Calculated properties

With r2SCAN+rVV10, we obtain for Cmcm ScSi(010) on P21/c HfO2(11-1) a minimum atom–atom distance between film and substrate of 1.99 Å and an interface dipole potential step ΔV of -0.646 eV.

With r2SCAN+rVV10, we obtain for α-Ti3AlC2(0001)/cubic InSb(111)A a minimum atom–atom distance between film and substrate of 2.72 Å and an interface dipole potential step ΔV of 0.383 eV.

With r2SCAN+rVV10, we obtain for orthorhombic Sr3P4(110)/cubic GaAs(100) a minimum atom–atom distance between film and substrate of 2.32 Å.

Calculations on bcc Ta(100)/olivine-type BeAl2O4(100) with r2SCAN+rVV10 yield a minimum atom–atom distance between film and substrate of 2.11 Å and an interface dipole potential step ΔV of 1.33 eV.

Calculations on monoclinic BiVO4(11-1)/cubic Si(111), fit 2 with r2SCAN+rVV10 yield a minimum atom–atom distance between film and substrate of 1.66 Å.

Calculations on orthorhombic PtGe(001)/tetragonal Cu2ZnSiTe4(001) with r2SCAN+rVV10 yield a minimum atom–atom distance between film and substrate of 2.45 Å and an interface dipole potential step ΔV of 0.591 eV.

With r2SCAN+rVV10, we obtain for monoclinic CuNbO3(110)/rhombohedral CuRhO2(10-14) a minimum atom–atom distance between film and substrate of 1.84 Å.

Calculations on L12 NbIr3(111)/trigonal HfS2(0001) with r2SCAN+rVV10 yield a minimum atom–atom distance between film and substrate of 2.31 Å and an interface dipole potential step ΔV of 0.109 eV.